Task: estimate the TASK result for Hf-site In near the a-HfO2/a-InGaZn4O7 interface (at a depth of 0.7 Å in amorphous HfO2 from interface 1, 5-fold coordinated by O) (remark: one site in one model; a metastable level in HSE06; involves a charge at which the stack's own anions bond to each other; the same calculation in HSE06 missed its lab check).
Answer: thermodynamic transition level ε(+1/0) relative to the valence band maximum of amorphous InGaZn4O7 0.49 eV

Q: What does HISS give for carbon interstitial near the heterointerface of an amorphous Al2O3 film on amorphous InGaZn4O7 (1.8 Å past interface 1 into the amorphous InGaZn4O7, for q = +4 bound to 3 O, for q = 0 bound to 1 O + 2 Zn) (remark: one site in one model; a metastable level in HSE06; the glass itself may hold the carrier; the same calculation in HSE06 missed its lab check)?
A: The thermodynamic transition level ε(+1/0) relative to the valence band maximum of amorphous InGaZn4O7 is 3.31 eV.